Computed values

* one Mo atom coadsorbed with 0.25 monolayer of I on Cu(100): RPBE (remark: the same calculation in r2SCAN+rVV10 missed its lab check on metal adatoms; the added element's arrangement is assumed) E$_{ads}$ (vs. isolated atom, negative = bound) -2.771 eV
* single Mo adatom on Ru(0001) with 0.25 ML Mn substituted into the top layer: GGA-PBEsol (remark: the same calculation in r2SCAN+rVV10 missed its lab check on metal adatoms; the added element's arrangement is assumed) E$_{ads}$ (vs. isolated atom, negative = bound) -6.210 eV
* a single Cu adatom on one layer of pseudomorphic Nb on Mo(110): RPBE (remark: the same calculation in r2SCAN+rVV10 missed its lab check on metal adatoms; the added element's arrangement is assumed) E$_{ads}$ (vs. isolated atom, negative = bound) -3.047 eV
* a single Ru adatom on one layer of pseudomorphic Au on W(110): RPBE (remark: the same calculation in r2SCAN+rVV10 missed its lab check on metal adatoms; the added element's arrangement is assumed) E$_{ads}$ (vs. isolated atom, negative = bound) -2.806 eV